First-principles data

| Formula | Symmetry | Case | Functional | Remark | Result |
|---|---|---|---|---|---|
| fluorite-type PtSn2 | Fm-3m | Lu substituting for Pt, 1 in 8 | HSEsol | - | density of states within about 0.4 eV of the Fermi level 0.323 states/eV per atom |
| tetragonal InHgCl | I4/mmm | zinc-on-mercury substitution, 10% Zn doping | r²SCAN+rVV10 | doubtful: the k-mesh, or the interpolation on it, may be too coarse | density of states within about 0.4 eV of the Fermi level 0.096 states/eV per atom |
| MgNbPt2 | P4/mmm | neutral H interstitial, 32-atom cell | r2SCAN | - | density of states within about 0.4 eV of the Fermi level 0.388 states/eV per atom |
| tetragonal GaFe4Ti5 | P4/mmm | neutral gallium vacancy defect, periodic cell with 40 atoms | r2SCAN | - | density of states within about 0.4 eV of the Fermi level 0.464 states/eV per atom |
| WCr4Al | F-43m | - | r2SCAN | - | density of states within about 0.4 eV of the Fermi level 0.591 states/eV per atom |
| rhombohedral ordered Sn0.125Ge0.75Si0.125 | R3m | carbon-on-germanium substitution (site 1 of 6), 1-in-24 replacement | HSE06 | - | density of states within about 0.4 eV of the Fermi level 0.042 states/eV per atom |
| tetragonal Ag2PdY3 | P4/mmm | - | r2SCAN | - | density of states within about 0.4 eV of the Fermi level 0.687 states/eV per atom |
| tetragonal AuPt3Ca2Ge4 | P-4m2 | - | LDA | - | density of states within about 0.4 eV of the Fermi level 0.432 states/eV per atom |
| Ta3Nb2TiC6 | P-1 | - | r²SCAN+SOC | - | density of states within about 0.4 eV of the Fermi level 0.325 states/eV per atom |
| A15 AlMo3 | - | bismuth-on-molybdenum substitution, 1-in-24 replacement | v2-sregTM | - | density of states within about 0.4 eV of the Fermi level 0.544 states/eV per atom |
| tetragonal GaScY | P4/nmm | strontium-on-yttrium substitution, 1-in-8 replacement | SCAN+rVV10 | - | density of states within about 0.4 eV of the Fermi level 1.096 states/eV per atom |
| monoclinic Ag8SbAs2 | C2/m | - | MVS | - | density of states within about 0.4 eV of the Fermi level 0.211 states/eV per atom |
| Ru7Rh2Pt5 | P3m1 | Fe substituting for Rh (next to 3 Pt, 6 Rh and 3 Ru), 25% Fe | r²SCAN+rVV10 | - | density of states within about 0.4 eV of the Fermi level 1.093 states/eV per atom; spin polarisation near the Fermi level -0.95 %; largest spin moment on one atom 3.043 μB |
| trigonal AlTi | P3m1 | neutral aluminum on the titanium site (site 5 of 5), periodic cell with 40 atoms | MS-B86bl | - | density of states within about 0.4 eV of the Fermi level 0.833 states/eV per atom |
| orthorhombic ordered CdS0.25Se0.25Te0.5 | Pmmm | - | r2SCAN | - | density of states within about 0.4 eV of the Fermi level 0.282 states/eV per atom |
| tetragonal NbNaCs2OF5 | I4mm | neutral interstitial sodium, periodic cell with 30 atoms | r2SCAN | doubtful: the average over energy may be far from the value at the Fermi level itself, and can even change the other way | density of states within about 0.4 eV of the Fermi level 0.268 states/eV per atom |
| tetragonal Zn6Cr | I4/mmm | gold-on-zinc substitution (site 1 of 2), 1-in-24 replacement | optPBE-vdW | - | density of states within about 0.4 eV of the Fermi level 0.457 states/eV per atom; spin polarisation near the Fermi level -9.07 %; net spin moment of the cell 1.502 μB; largest spin moment on one atom 2.231 μB |
| TiCoPdGa | I-4m2 | neutral Ti-on-Pd antisite, 32-atom cell | PBEsol | - | density of states within about 0.4 eV of the Fermi level 0.592 states/eV per atom |
| cubic Laves phase Al2Sc | - | silicon-on-aluminum substitution, 1-in-16 replacement | optB88-vdW | - | density of states within about 0.4 eV of the Fermi level 0.511 states/eV per atom |
| trigonal Ta2CN | P-3m1 | neutral carbon vacancy defect, periodic cell with 32 atoms | HSE06 | - | density of states within about 0.4 eV of the Fermi level 0.299 states/eV per atom |
| hcp Ag | - | - | M11-L | - | density of states within about 0.4 eV of the Fermi level 0.275 states/eV per atom |
| Nb2TaW6 | C2/m | - | HSE06 | - | density of states within about 0.4 eV of the Fermi level 0.388 states/eV per atom |
| rhombohedral Ga2PdRhSc4 | R-3m | tungsten-on-scandium substitution (next to 4 Ga, 3 Pd and 1 Rh), 1-in-16 replacement | HSE06 | - | density of states within about 0.4 eV of the Fermi level 0.411 states/eV per atom |
| Ta3Mo5 | Cmmm | neutral Mo-on-Ta antisite (site 2 of 2), 32-atom cell | vdW-DF-cx | - | density of states within about 0.4 eV of the Fermi level 0.552 states/eV per atom |